DFT results

[r2SCAN+rVV10//rev-vdW-DF2] C–F bond cleavage in chemisorbed CF, leaving C and F adatoms on W(110) (remark: the same calculation in rev-vdW-DF2 missed its lab check): activation barrier relative to the adsorbed reactant = 0.76 eV
[optB88-vdW//rev-vdW-DF2] the reaction CCCC* → 2 C2* on Si-terminated tetragonal MoSi2(112) (remark: the same calculation in rev-vdW-DF2 missed its lab check; the saddle has no imaginary mode on a rigid slab; the surface itself rearranges; the barrier may be too low, as DFT didn't follow the whole path): activation barrier relative to the adsorbed reactant = 1.79 eV
[r2SCAN+rVV10//rev-vdW-DF2] bond scission of adsorbed CH3C(C)CHC(CH2)CH3 that gives CH3C(C)CHC(CH)CH3* and H* on ruthenium (0001) (remark: the same calculation in rev-vdW-DF2 missed its lab check): activation barrier relative to the adsorbed reactant = 0.26 eV
[r2SCAN+rVV10//rev-vdW-DF2] the reaction MoOCl2* → MoCl2* + O* on Mo(321) (remark: the same calculation in rev-vdW-DF2 missed its lab check): activation barrier relative to the adsorbed reactant = 0.39 eV